DFT results

* Mo4W3Al (P2): r2SCAN electronic DOS in a window of about ±0.2 eV centered on the Fermi energy 0.511 states/eV per atom
* Co2Ni2GeSi3 (Pm): revPBE electronic DOS in a window of about ±0.2 eV centered on the Fermi energy 0.356 states/eV per atom
* Mn2CaPAs (P3m1), at 8 GPa: r²SCAN+rVV10 electronic DOS in a window of about ±0.2 eV centered on the Fermi energy 0.136 states/eV per atom, maximum local spin moment 3.879 μ_B
* NiCoGeSi (Pm): PBE electronic DOS in a window of about ±0.2 eV centered on the Fermi energy 0.397 states/eV per atom
* 1T-TiSe2: PBE+rVV10L electronic DOS in a window of about ±0.2 eV centered on the Fermi energy 0.310 states/eV per atom, Fermi-surface average of vF 3.838 10⁵ m/s
* Ni2AgSb (R-3m), at 4.5 GPa: PBEsol electronic DOS in a window of about ±0.2 eV centered on the Fermi energy 0.517 states/eV per atom
* L10 MnPd: rSCAN (remark: not the ground state) electronic DOS in a window of about ±0.2 eV centered on the Fermi energy 0.310 states/eV per atom, Fermi-surface average of vF 8.188 10⁵ m/s, spin polarization P close to the Fermi level -17.27 %, maximum local spin moment 4.050 μ_B; vs experimental value: MnPd (CuAuI type, P4/mmm): ordered moment 4.4 μB (for Mn, 298 K, neutron diffraction)
* rock-salt VC (Fm-3m), +2% biaxial strain in the (001) plane: LDA electronic DOS in a window of about ±0.2 eV centered on the Fermi energy 0.559 states/eV per atom, Fermi-surface average of vF 4.699 10⁵ m/s, strain-induced change in total energy 15.28 meV per atom, half-trace of the in-plane stress tensor (compression negative) 14.63 GPa
* Ru5Nb3MoTi (Pm), +3% uniaxial strain along [100], other dimensions held: r2SCAN electronic DOS in a window of about ±0.2 eV centered on the Fermi energy 0.682 states/eV per atom
* SnGe7 (Amm2), +2% uniaxial strain along [100], other dimensions held: GFN1-xTB (tight binding) electronic DOS in a window of about ±0.2 eV centered on the Fermi energy 0.035 states/eV per atom, strain-induced change in total energy 3.311 meV per atom, stress along the uniaxial loading direction (positive for tension) 2.002 GPa
* PbMgF6 (P4/mmm): PBEsol electronic DOS in a window of about ±0.2 eV centered on the Fermi energy 0.330 states/eV per atom
* Sn2GaCuO6 (R3): revPBE+D3(BJ) (remark: doubtful) electronic DOS in a window of about ±0.2 eV centered on the Fermi energy 0.194 states/eV per atom